First-principles data

At the r2SCAN level, zinc gallium oxide (ZnGa₂O₄) [No. 91] shows a volume per atom of 10.2 Å3/atom.